With HSE06 ΔSCF on r2SCAN geometries, we obtain for a Ga atom (neighbours O at 1.83, 1.86 and 1.86 Å; H at 1.63 Å; nearest metal Zn at 2.90 Å; 1.63 Å from the defect) at an O vacancy holding one H (charge +1; as H on metal; the missing O was bonded to 2 In, 1 Ga and 1 Zn; nearest metals Ga at 1.8 Å, In at 2.2 Å, In at 2.3 Å, Zn at 2.4 Å and In at 3.6 Å) in a-InGaZnO4 (cooling rate 270 K/ps) (remark: not checked against measurements; a learned potential made the glass; without the cell's charged background, about 0.2 eV higher per unit of positive charge) a core-level Ga 2p binding-energy shift (relative to its element's mean in the defect-free film) of 0.08 eV.